DFT results

interstitial H near the pseudomorphic Al0.25Ga0.75N/GaN(0001) interface, 5.0 Å into the Al0.25Ga0.75N from interface 1, the Ga face, (0001), of GaN against Al0.25Ga0.75N, bonded to 1 N at charge +1, bonded to 1 Al + 2 Ga at charge -1; HSE06 (remark: one site in one model; one charge is only metastable; this method missed its lab check; includes rebonding); vertical level above valence band of GaN (charge 0 to +1) 0.08 eV; relaxation energy after the vertical transition (charge 0 to +1) 3.50 eV; mass-weighted displacement ΔQ between the charge states (+1/0) 5.9 amu^½ Å
a Ga dangling bond (backed by three N) near the interface of SiO2 on GaN(1-100), 0.6 Å into the GaN from interface 1; HSE06 (remark: one site in one model; one charge is only metastable; this method failed its lab check on Si and SiC); vertical level above valence band of GaN (charge -1 to 0) 2.65 eV; relaxation energy after the vertical transition (charge -1 to 0) 1.09 eV; mass-weighted displacement ΔQ between the charge states (0/-1) 3.4 amu^½ Å
a Ga vacancy near the interface of Al2O3 on GaN(0001), 6.1 Å into the GaN from interface 1, the Ga face, (0001), of GaN against Al2O3, at a site bonded to 4 N; HSE06 (remark: one site in one model; not converged with the cell's size; this method missed its lab check; includes rebonding); vertical level above valence band of GaN (charge -2 to -3) 2.92 eV; relaxation energy after the vertical transition (charge -2 to -3) 0.89 eV; vertical level above valence band of GaN (charge -3 to -2) 1.47 eV; relaxation energy after the vertical transition (charge -3 to -2) 0.57 eV; mass-weighted displacement ΔQ between the charge states (-2/-3) 6.3 amu^½ Å
N vacancy near the Si3N4/polar-GaN interfaces, interface 1, GaN (0001) (Ga face)/amorphous Si3N4, d = 3.4 Å into the Si3N4, site bonded to 3 Si atoms; HSE06 (remark: one site in one model; this method missed its lab check); vertical level above valence band of GaN (charge +1 to 0) 3.79 eV; relaxation energy after the vertical transition (charge +1 to 0) 1.05 eV; vertical level above valence band of GaN (charge 0 to +1) 1.71 eV; relaxation energy after the vertical transition (charge 0 to +1) 1.03 eV; mass-weighted displacement ΔQ between the charge states (+1/0) 3.4 amu^½ Å
H interstitial defect near the Al2SiO5–GaN(0001) interface, 5.1 Å into the GaN from interface 2, the N face, (000-1), of GaN against Al2SiO5, bonded to 1 Ga + 1 N at charge +1, bonded to 3 Ga at charge -1; HSE06 (remark: one site in one model; one charge is only metastable; this method missed its lab check; includes rebonding); vertical level above valence band of GaN (charge 0 to +1) -0.03 eV; relaxation energy after the vertical transition (charge 0 to +1) 3.67 eV; mass-weighted displacement ΔQ between the charge states (+1/0) 7.0 amu^½ Å
Ga DB backed by three N atoms near the GaN(0001)/HfO2 interface, 0.7 Å deep in GaN, interface 1, Ga-face (0001) GaN/HfO2; HSE06 (remark: one site in one model; this method failed its lab check on Si and SiC); vertical level above valence band of GaN (charge 0 to +1) 1.61 eV; relaxation energy after the vertical transition (charge 0 to +1) 1.27 eV; mass-weighted displacement ΔQ between the charge states (+1/0) 4.5 amu^½ Å